Crystal & System & Method & Remark & Result \\
\hline
InGaZnO4 quenched into the amorphous state at 270 K ps⁻¹ & O atom (bonded to 1 In, 1 Ga and 1 Zn at 1.87 to 2.07 Å), defect-free, quenched sample 4 & r2SCAN with semicore states & such values missed their lab check; a learned potential made the glass & electric quadrupole coupling constant C_Q of the O-17 nucleus 5.59 MHz \\
polar orthorhombic (Pca21) ZrO2 with Ce on 6.25% of the cation sites & (111) film at -3% biaxial strain, one quasi-random Zr30Ce2O64 cell, uniform polarization reversal with the polar and spacer layers swapping roles & GGA-PBEsol & not checked against measurements & ferroelectric switching energy barrier 8.7 meV per formula unit; reaction energy of polarization switching, E_final − E_initial, without dopant rearrangement 0.0 meV per formula unit; spontaneous polarisation along c, taken as half the switched charge 54.5 μC/cm2 \\
bare (110) face of molybdenum & reaction Ru(EtCp)2 → Ru(EtCp)* + EtCp* (Ru(EtCp)2 = bis(ethylcyclopentadienyl)ruthenium) at a full inhibitor layer of acetic acid (bound by AcOH → C2H3O* + O* + ½ H2; 3.9 per nm²), 1.54 nm² cell & optB88-vdW//r2SCAN+rVV10 & not checked against measurements; from a constrained structure, not a true saddle; the top may be a constrained point on the way into the layer & TS energy relative to separated reactants 1.46 eV; ΔE‡ shift of the TS level by the inhibitor (inhibited − uninhibited, best site on each) 3.64 eV \\
t-hafnium dioxide & Er_Hf & r²SCAN & this charge state isn't settled & net atomic charge of Er from Bader analysis, defect charge state +1 2.22 e \\
the reaction SiBr3CH3* → SiBr3* + CH3* on Si-terminated C54-TiSi2(111) & - & optB88-vdW//rev-vdW-DF2 & not checked against measurements & ΔE_rxn (species adsorbed separately) -0.24 eV \\
ZrO2:Nb,N (P21/c monoclinic) with 6.25% cation-site Nb and 3.12% anion-site N & stress-free, one quasi-random Zr30Nb2O62N2 cell & r²SCAN & - & mean static dielectric constant at fixed strain 21.1; smallest principal value of εr^S (static) 16.8; second-largest principal static permittivity at constant strain 22.7; largest eigenvalue of the static dielectric tensor at fixed strain 23.8 \\
gas-phase dissociation SiMe2F⁺ → SiMeF + CH3⁺ & - & ωB97M-V//ωB97X-D3(BJ) & not checked against measurements & dissociation energy D_0 5.35 eV \\
an extra Na atom in amorphous Si3N4 & Fermi level at mid-gap & r²SCAN & not checked against measurements; a learned potential made the glass; the guest binds to a flaw of the glass in some cells & charge state with the lowest formation energy 1 e \\
amorphous Ga2O3 & Ga atom (bonded to 4 O; 3.29 Å from the defect) at interstitial H (charge -1; as a hydroxyl; nearest metals Ga at 2.2 Å, Ga at 2.7 Å, Ga at 3.0 Å, Ga at 3.2 Å and Ga at 3.3 Å) & LAK on r2SCAN geometries & such values missed their lab check; a learned potential made the glass; metals trap two of the electrons, and in HSE06 such forms are almost never as stable as charge +1; includes a lasting rearrangement of the glass & ⁷¹Ga NMR quadrupolar coupling parameter C_Q -14.3 MHz \\
F⁻-induced rupture of the Si–Si bond in the model SiGe cluster Si(GeH3)(SiH3)(OH)-SiH3 in water & 3 further explicit waters, etchant at 1 mol/L, an alternative to the lowest path found, associative path & PBE0-D3(BJ)/SMD//B3LYP-D4 & this method missed its lab check & Gibbs energy of activation at 25 °C taken as the largest increase from the reactants or any preceding minimum 79.6 kJ mol⁻¹ \\
bare anatase TiO2(101) & etch step CF4(g) → CF3 (on 1 O) + F (on 1 Ti) (CF4 breaking its C-F bond), 1.16 nm² cell & rev-vdW-DF2//r2SCAN+rVV10 & not checked against measurements & activation barrier relative to the adsorbed state 2.25 eV; TS energy relative to separated reactants 2.06 eV; Ea,rev 3.19 eV; effective activation energy Ea,eff (largest uphill climb from any state to a later one) 2.25 eV \\
3-layer stack of H-MoTe2 in AbA BcB CaC stacking & sites lettered from the bottom, anions in capitals & rev-vdW-DF2 with spin-orbit coupling & not checked against measurements & CBM weight on layer 2 from the bottom 44 %; CBM weight on layer 3 from the bottom 15 % \\
amorphous ternary oxide containing indium and zinc in a mole ratio of 5 to 1 & O atom (bonded to 3 In and 1 Zn at 1.97 to 2.29 Å), defect-free, quenched sample 2 & r²SCAN & such values missed their lab check; a learned potential made the glass & electric quadrupole coupling constant C_Q of the O-17 nucleus 1.98 MHz; electric field gradient asymmetry parameter 0.52 \\
dissociation of adsorbed CH3CH2CH3 into CH3CH2CH2* and H* on Si-terminated TaSi2(10-12) & - & rev-vdW-DF2 & - & d(C–H) at the transition state for the bond being cleaved 1.70 angstrom; ν_imag of the transition state (magnitude, slab frozen) 775 cm-1; q_Bader(ads) at the TS -0.52 e; zero-point energy contribution to the forward activation barrier -0.15 eV \\
body-centered cubic strontium & r2SCAN structure & r2SCAN + Boltzmann transport with a constant relaxation time & this method missed its lab check on Hall coefficients for a constant mean free path & normal Hall coefficient at 295 K (low field, negative for n-type conduction) 13.0 ×10⁻¹⁰ m³/C \\
NiI2* → NiI* + I* on Ni(111) & - & r2SCAN+rVV10//rev-vdW-DF2 & the same calculation in rev-vdW-DF2 missed its lab check; the saddle has no imaginary mode on a rigid slab & reaction barrier measured from the adsorbed reactant 0.33 eV \\